DFT results

linear response in r2SCAN predicts that intermetallic NdRhCu (space group Pnma, no. 62) (spin-orbit: if heavy) has an electron-phonon coupling λ of 0.28.
linear response in r2SCAN predicts that the hafnium tantalum silicide HfTa3Si2 (space group Fmm2, no. 42) has an electron-phonon coupling λ of 0.435.
linear response in PBEsol predicts that the hafnium niobium carbide HfNb2C3 (space group P-3m1, no. 164) has an electron-phonon coupling λ of 0.58.
linear response in r2SCAN predicts that intermetallic Zr4Al5 (space group I4/mmm, no. 139) has an electron-phonon coupling λ of 0.49.
linear response in r2SCAN predicts that intermetallic MgPd5 (space group R32, no. 155) has an electron-phonon coupling λ of 0.35.
linear response in r2SCAN predicts that the scandium titanium nitride Sc4TiN5 (space group C2/m, no. 12) (spin-orbit: if heavy) has an electron-phonon coupling λ of 0.29.
Experiment gives Rh (Fm-3m) an electron–phonon coupling constant of 0.27 (empirical, from tunnelling, Tc and specific heat). linear response in r2SCAN gives fcc elemental rhodium (spin-orbit: if heavy) an electron-phonon coupling λ of 0.414.
linear response in r2SCAN gives intermetallic ZrZn2In (space group P4/mmm, no. 123) an electron-phonon coupling λ of 0.26.